DFT results

dissociative ionization of gaseous Ni(CO)2(PF3) by electron impact to give Ni(CO)2 + PF3⁺ + 2 e⁻ by ωB97M-V//ωB97X-D3(BJ) (remark: not checked against measurements) → 0 K thermochemical limit for the reaction 12.64 eV
gas-phase ion-pair formation e⁻ + SiF3(NHMe) → SiF2(NHMe)⁺ + F⁻ + e⁻ by B2GP-PLYP-D3(BJ)//ωB97X-D3(BJ) (remark: not checked against measurements) → 0 K thermochemical limit for the reaction 10.84 eV
gas-phase dissociative electron attachment e⁻ + Te(iPr) → Te⁻ + iPr by ωB97M-V//ωB97X-D3(BJ) (remark: not checked against measurements; a structure keeps a stray imaginary mode) → 0 K thermochemical limit for the reaction 0.15 eV
gas-phase dissociative ionization e⁻ + SiH2(OiPr) → SiH(OiPr)⁺ + H + 2 e⁻ by CCSD(T)//ωB97X-D3(BJ) (remark: not checked against measurements) → 0 K thermochemical limit for the reaction 10.53 eV
the gas-phase dissociative electron attachment e⁻ + GaH2I → GaH2 + I⁻ by CCSD(T)//ωB97X-D3(BJ) (remark: not checked against measurements) → 0 K thermochemical limit for the reaction 0.31 eV
gas-phase dissociative electron attachment e⁻ + 4-ClC6H4NH2 → C6H6N (SMILES Nc1cc[c]cc1) + Cl⁻, parent molecule: 4-chloroaniline by ωB97M-V//ωB97X-D3(BJ) (remark: not checked against measurements) → 0 K thermochemical limit for the reaction 0.67 eV
gas-phase ion-pair formation e⁻ + ZrCp2Me → ZrCp2⁺ + CH3⁻ + e⁻ by B2GP-PLYP-D3(BJ)//ωB97X-D3(BJ) (remark: not checked against measurements) → 0 K thermochemical limit for the reaction 8.17 eV
dissociative electron attachment to gas-phase Ga(GeH3)Cl2 yielding Cl⁻ and Ga(GeH3)Cl by PBE0-D3(BJ)//ωB97X-D3(BJ) (remark: not checked against measurements) → 0 K thermochemical limit for the reaction 0.67 eV
gas-phase ion-pair formation e⁻ + InMe(iBu) → In(iBu)⁺ + CH3⁻ + e⁻ by CCSD(T)//ωB97X-D3(BJ) (remark: not checked against measurements) → 0 K thermochemical limit for the reaction 7.93 eV
gas-phase dissociative ionization e⁻ + HfCpMe3 → HfCpMe2 + CH3⁺ + 2 e⁻ by r2SCAN-D4//ωB97X-D3(BJ) (remark: not checked against measurements) → 0 K thermochemical limit for the reaction 13.32 eV
the gas-phase dissociative electron attachment e⁻ + Au(CO) → Au⁻ + CO by B2GP-PLYP-D3(BJ)//ωB97X-D3(BJ) (remark: not checked against measurements) → 0 K thermochemical limit for the reaction -1.51 eV
gas-phase dissociative ionization e⁻ + GeCl2(PMe3) → GeCl2 + PMe3⁺ + 2 e⁻ by PBE0-D3(BJ)//ωB97X-D3(BJ) (remark: not checked against measurements) → 0 K thermochemical limit for the reaction 8.83 eV
reaction IrCl3(g) + e⁻ → IrCl2⁺(g) + Cl(g) + 2e⁻ by ωB97M-V//ωB97X-D3(BJ) (remark: not checked against measurements) → 0 K thermochemical limit for the reaction 12.41 eV
the gas-phase dissociative electron attachment e⁻ + Mg(SiH3)Cl → Mg(SiH3)⁻ + Cl by r2SCAN-D4//ωB97X-D3(BJ) (remark: not checked against measurements) → 0 K thermochemical limit for the reaction 3.68 eV
dissociative attachment process e + Mo(O)HCl → Cl + Mo(O)H⁻ in the gas phase by PBE0-D3(BJ)//ωB97X-D3(BJ) (remark: not checked against measurements; a ground state's spin is unsure) → 0 K thermochemical limit for the reaction 3.43 eV
reaction OsOF3(g) + e⁻ → OsF3⁺(g) + O(g) + 2e⁻ by B2GP-PLYP-D3(BJ)//ωB97X-D3(BJ) (remark: not checked against measurements) → 0 K thermochemical limit for the reaction 15.24 eV
gas-phase dissociative electron attachment e⁻ + Mo(EtCp)H2 → Mo(EtCp)H + H⁻ by ωB97M-V//ωB97X-D3(BJ) (remark: not checked against measurements; a ground state's spin is unsure) → 0 K thermochemical limit for the reaction 2.09 eV
the gas-phase ion-pair formation e⁻ + SnH3(vinyl) → SnH2(vinyl)⁺ + H⁻ + e⁻ by r2SCAN-D4//ωB97X-D3(BJ) (remark: not checked against measurements) → 0 K thermochemical limit for the reaction 9.48 eV
the gas-phase dissociative electron attachment e⁻ + WCl5 → WCl4 + Cl⁻ by ωB97M-V//ωB97X-D3(BJ) (remark: not checked against measurements) → 0 K thermochemical limit for the reaction -0.94 eV
dissociative ionization of gaseous CF3COOH by electron impact to give CF3CO + OH⁺ + 2 e⁻, parent molecule: trifluoroacetic acid by ωB97M-V//ωB97X-D3(BJ) → 0 K thermochemical limit for the reaction 17.65 eV
gas-phase dissociative electron attachment e⁻ + SnMe3(NC4H8) → SnMe3⁻ + NC4H8, ligand: pyrrolidino by r2SCAN-D4//ωB97X-D3(BJ) (remark: not checked against measurements) → 0 K thermochemical limit for the reaction 0.87 eV
gas-phase ion-pair formation e⁻ + B(tBu)Cl2 → BCl2⁻ + tBu⁺ + e⁻ by r2SCAN-D4//ωB97X-D3(BJ) (remark: not checked against measurements) → 0 K thermochemical limit for the reaction 9.35 eV
appearance of H⁺ from gaseous SiHF2Br under electron impact (co-products: SiF2Br + 2 e⁻) by ωB97M-V//ωB97X-D3(BJ) (remark: not checked against measurements) → 0 K thermochemical limit for the reaction 17.53 eV
the gas-phase dissociative electron attachment e⁻ + VCp2 → VCp + Cp⁻ by PBE0-D3(BJ)//ωB97X-D3(BJ) (remark: not checked against measurements) → 0 K thermochemical limit for the reaction 3.23 eV
gas-phase dissociative electron attachment e⁻ + AsCl2(NHtBu) → AsCl(NHtBu)⁻ + Cl by r2SCAN-D4//ωB97X-D3(BJ) (remark: not checked against measurements) → 0 K thermochemical limit for the reaction 2.02 eV
gas-phase dissociative ionization e⁻ + SnH2(OMe)2 → SnH2(OMe) + OCH3⁺ (rearranged) + 2 e⁻ by ωB97M-V//ωB97X-D3(BJ) (remark: not checked against measurements) → 0 K thermochemical limit for the reaction 10.47 eV
gas-phase dissociative ionization e⁻ + Y(vinyl)Cl2 → YCl2⁺ + C2H3 + 2 e⁻ by ωB97M-V//ωB97X-D3(BJ) (remark: not checked against measurements) → 0 K thermochemical limit for the reaction 10.15 eV
dissociative electron attachment to gas-phase SiI4 yielding I⁻ and SiI3 by r2SCAN-D4//ωB97X-D3(BJ) (remark: not checked against measurements) → 0 K thermochemical limit for the reaction -0.35 eV
gas-phase ion-pair formation e⁻ + GeMe3I → GeMe3⁺ + I⁻ + e⁻ by r2SCAN-D4//ωB97X-D3(BJ) (remark: not checked against measurements) → 0 K thermochemical limit for the reaction 6.50 eV
gas-phase dissociative ionization e⁻ + HfCpF → HfCp⁺ + F + 2 e⁻ by B2GP-PLYP-D3(BJ)//ωB97X-D3(BJ) (remark: not checked against measurements; a ground state's spin is unsure) → 0 K thermochemical limit for the reaction 12.89 eV
gas-phase dissociative electron attachment e⁻ + GaMeBr2 → GaMeBr⁻ + Br by PBE0-D3(BJ)//ωB97X-D3(BJ) (remark: not checked against measurements) → 0 K thermochemical limit for the reaction 1.88 eV
dissociative ionization of gaseous Nb(SH)4 by electron impact to give Nb(SH)3 + SH⁺ + 2 e⁻ by CCSD(T)//ωB97X-D3(BJ) (remark: not checked against measurements) → 0 K thermochemical limit for the reaction 13.84 eV